Calculated properties

| Compound | Symmetry | Theory | Result |
|---|---|---|---|
| CsCdRhF6 | Imma | r²SCAN | electron occupation of the 5p subshell per cesium atom 6.0; occupied Cs 5p band center relative to the valence band maximum -6.95 eV; electron occupation of the 4d subshell per cadmium atom 9.9; occupied Cd 4d band center relative to the valence band maximum -6.56 eV; electron occupation of the 4d subshell per rhodium atom 7.0; occupied Rh 4d band center relative to the valence band maximum -1.93 eV |
| LaPdCuGe2 | P4/nmm | r²SCAN | electron occupation of the 3d subshell per copper atom 9.7; occupied Cu 3d band center relative to the Fermi level -3.22 eV; electron occupation of the 4s subshell per germanium atom 1.4; occupied Ge 4s band center relative to the Fermi level -8.67 eV; electron occupation of the 4p subshell per germanium atom 2.9; occupied Ge 4p band center relative to the Fermi level -3.01 eV |
| Y3MoC3 | Cmcm | r²SCAN | electron occupation of the 4d subshell per yttrium atom 1.8; electron occupation of the 4d subshell per molybdenum atom 4.9; electron occupation of the 2p subshell per carbon atom 3.3; occupied C 2p band center relative to the Fermi level -2.48 eV |
| SrPdZn2Sn | Imm2 | r²SCAN | electron occupation of the 4d subshell per palladium atom 9.6; occupied Pd 4d band center relative to the Fermi level -2.98 eV; electron occupation of the 3d subshell per zinc atom 10; occupied Zn 3d band center relative to the Fermi level -7.44 eV; electron occupation of the 5s subshell per tin atom 1.7; occupied Sn 5s band center relative to the Fermi level -7.55 eV |
| Ba2PdIn3 | Cm | r²SCAN | electron occupation of the 5p subshell per indium atom 2.4; occupied In 5p band center relative to the Fermi level -1.95 eV |
| NiAs-type IrSn | P6_3/mmc | r²SCAN | electron occupation of the 5d subshell per iridium atom 8.2; occupied Ir 5d band center relative to the Fermi level -2.55 eV; electron occupation of the 5s subshell per tin atom 1.4; occupied Sn 5s band center relative to the Fermi level -7.84 eV; electron occupation of the 5p subshell per tin atom 2.4; occupied Sn 5p band center relative to the Fermi level -3.72 eV |
| Ba3ZnTe2O9 | P-3m1 | r²SCAN | electron occupation of the 5p subshell per barium atom 5.9; occupied Ba 5p band center relative to the Fermi level -13.12 eV; electron occupation of the 3d subshell per zinc atom 9.9; occupied Zn 3d band center relative to the Fermi level -7.14 eV; electron occupation of the 5s subshell per tellurium atom 1.1; occupied Te 5s band center relative to the Fermi level -10.09 eV |
| C16H14N2O2S | P-1 | r2SCAN+rVV10 | electron occupation of the 2p subshell per carbon atom 2.7; occupied C 2p band center relative to the valence band maximum -4.99 eV; electron occupation of the 1s subshell per hydrogen atom 0.7; occupied H 1s band center relative to the valence band maximum -5.22 eV; electron occupation of the 2p subshell per oxygen atom 4.4; occupied O 2p band center relative to the valence band maximum -4.25 eV |
| LaTcNiSi2 | I-4m2 | r²SCAN | electron occupation of the 3d subshell per nickel atom 8.8; occupied Ni 3d band center relative to the Fermi level -2.34 eV; electron occupation of the 3p subshell per silicon atom 2.9; occupied Si 3p band center relative to the Fermi level -3.31 eV |
| CrNiAl2 | P4/mmm | r²SCAN | electron occupation of the 3d subshell per chromium atom 5.3; occupied Cr 3d band center relative to the Fermi level -2.30 eV; electron occupation of the 3d subshell per nickel atom 8.9; occupied Ni 3d band center relative to the Fermi level -2.31 eV; electron occupation of the 3p subshell per aluminum atom 2.3; occupied Al 3p band center relative to the Fermi level -4.10 eV |
| W2TeSeS2 | P3m1 | r2SCAN+rVV10 | electron occupation of the 4p subshell per selenium atom 4.2; occupied Se 4p band center relative to the valence band maximum -4.21 eV; electron occupation of the 3p subshell per sulfur atom 4.3; occupied S 3p band center relative to the valence band maximum -4.88 eV |
| TbVB4 | Pbam | r²SCAN | electron occupation of the 5d subshell per terbium atom 2.1; occupied Tb 5d band center relative to the Fermi level -3.56 eV; electron occupation of the 3d subshell per vanadium atom 3.7; occupied V 3d band center relative to the Fermi level -2.18 eV; electron occupation of the 2p subshell per boron atom 2.5; occupied B 2p band center relative to the Fermi level -4.01 eV |